r2SCAN+U predicts that a neutral vacant Co site (Vac_Co) in double perovskite CoSr₂TeO₆ (μ_Co at the Co-rich limit) has a formation energy of 4.04 eV.
r2SCAN predicts that a neutral vacant Ta site (Vac_Ta) in Ta₄C₃N [Pm3̄m, cubic] (Ta-rich growth conditions, 3c site at fractional coordinates (0, 0.5, 0.5)) has a formation energy of 1.53 eV.